Task: estimate the ωB97X-D3(BJ) result for gaseous SF4⁺ (doublet, cation of: sulfur tetrafluoride).
Answer: minimum S–F distance between central atom and ligand 1.497 angstrom, center-to-ligand d_max(S–F) 1.562 angstrom, smallest angle subtended at sulfur by two bonded fluorine atoms 96 ° and maximum F–S–F valence angle 160 °

Task: estimate the ωB97X-D3(BJ) result for gaseous SF3Br⁺ (doublet, cation of: bromotrifluorosulfur).
Answer: minimum S–F distance between central atom and ligand 1.511 angstrom, center-to-ligand d_max(S–F) 1.521 angstrom, distance between the sulfur and bromine atoms 3.016 angstrom, minimum Br-S-F angle 84 °, largest angle subtended at S by Br and F 177 ° and smallest angle subtended at sulfur by two bonded fluorine atoms 98 °

Task: estimate the PBE0-D3(BJ) result for gaseous SF3.
Answer: min. d(S-F) (central atom–ligand) 1.569 angstrom, max. S-F bond length (central atom to ligand) 1.659 angstrom, partial charge on the central S from IAO population analysis 1.42 e and Bader partial charge on the S centre 1.95 e